First-principles data

In4SeS2 in R-3m by mBEEF -> calculated bandgap energy 0.00 eV
Sc5Sb4Te in I4/m by GGA-PBEsol -> atomic volume 24.4 Å3/atom
ZrPt2TeSe5 in Cm by HSE (remark: doubtful: it relaxed to a cell whose proportions differ from the given one's by over 8%) -> E_f -0.76 eV atom⁻¹
Ta3Ba4NaO12 in Im-3m, sheared by +3% between the [110] and [001] axes by GGA-PBEsol (remark: doubtful: the result may have an error that comes from the set-up or the analysis) -> m_e* 0.77 m_e